Within DFT (PBEsol), CdPb3Se2STe (Cm) is found to have an average volume per atom of 29.8 Å³/atom.

Within WC, Mg4ZnSe5 (I4/m) is found to have a bulk modulus B of 67 GPa.

Within DFT (PBEsol), Ag2CdS4 (I41/a) is found to have a bulk modulus B of 68 GPa.

Al4GeHfO10 (Amm2) (5 GPa) was studied in r2SCAN meta-GGA, where its average volume per atom equals 10.2 Å³/atom.